Calculated properties

compound	symmetry	system	functional	remark	result
ScSn3C3N	Pm	-	DFT (PBEsol)	-	enthalpy of formation 0.26 eV/atom
SrHfNiAs2	I-4m2	-	DFT (PBEsol)	-	shear modulus (VRH average) 28.47 GPa; Hill Young's modulus EH 75.31 GPa; elastic constant C11 128.4 GPa; elastic constant C12 56.88 GPa; elastic constant C13 46.78 GPa; elastic constant C33 91.14 GPa
TaNb3Mo4	Pmm2	-	PET-OMAD-S (machine-learned potential)	-	bulk elastic modulus 211 GPa
FeB-type hafnium monosilicide	-	at a pressure of 2.5 GPa	r²SCAN-L	-	DOS near EF (about ±0.2 eV) 0.216 states/eV per atom
TaWNb8	P-1	-	MACE-MPA-0 (machine-learned potential)	-	atomic volume 18.0 Å³ per atom
MgZn3Te2SSe	Amm2	-	SevenNet-l3i5 (machine-learned potential)	-	atomic volume 26.5 Å³ per atom
Ir3ZnGa2	P4/mmm	-	DFT (PBEsol)	-	atomic volume 13.6 Å³ per atom
MgSiAsP	I212121	-	r²SCAN+D3(BJ)	-	effective mass of electrons 0.34 mₑ
InGa4AsSb4	R3m	-	PET-OMat-S (machine-learned potential)	without LO-TO splitting	highest phonon wavenumber at q = 0 (without LO–TO splitting) 232 cm^-1
AuSbO4	I-4	-	hybrid DFT (HSE06)	-	atomic volume 15.6 Å³ per atom
Pb3As4	P-43m	-	WC	-	DOS near EF (about ±0.2 eV) 0.135 states/eV per atom
BaPtZn2Si	I4mm	-	PET-OMat-S (machine-learned potential)	-	enthalpy of formation -0.48 eV/atom
ordered Ba0.5Sr0.5F	R-3m	(0001) plane strained biaxially by -1.5%	DFT (r2SCAN)	-	DOS near EF (about ±0.2 eV) 0.259 states/eV per atom; ⟨vF⟩ 2.671 10⁵ m/s; strain energy 2.976 meV/atom; avg. in-plane stress (+ = tension) -1.133 GPa
ordered ZrIn0.5Al0.5	P4/mmm	(100) plane strained biaxially by -1%	SCAN	-	atomic volume 20.1 Å³ per atom
MgCd2HgS4	Pm	+2.4% uniaxial strain along [001], other dimensions held	DFT (PBEsol)	without LO-TO splitting	highest phonon wavenumber at q = 0 (without LO–TO splitting) 318 cm^-1
calcium metatantalate (CaTa2O6)	P-31m	-	PET-OMAD-S (machine-learned potential)	-	lowest zone-center optical phonon frequency (negative if imaginary) 27.16 cm^-1
Ce2Zn2Al4SiGe	Amm2	-	DFT (PBEsol)	-	net spin moment 0.08 μB/atom
HfVC	Fmmm	-	hybrid DFT (HSE06)	-	enthalpy of formation -0.10 eV/atom
W4Se5STe2	Cm	-	TASK	-	calculated band-gap energy 0.83 eV
Lu4SiGe3O14	R-3m	-	DFT-LDA	-	direction-averaged hole mass mh (harmonic mean) 1.494 mₑ
YZn2Ga2	I4/mmm	-	hybrid DFT (HSE06)	-	enthalpy of formation -0.46 eV/atom
CaZnGa	P63/mmc	at a pressure of 0.5 GPa	SevenNet-l3i5 (machine-learned potential)	-	atomic volume 21.2 Å³ per atom
NaLaHgBr6	P312	at a pressure of 1 GPa	DFT (r2SCAN)	-	atomic volume 32.2 Å³ per atom
CdZnSe2	R3m	+1% biaxial strain in the (0001) plane	Stillinger-Weber (force field)	-	atomic volume 25.4 Å³ per atom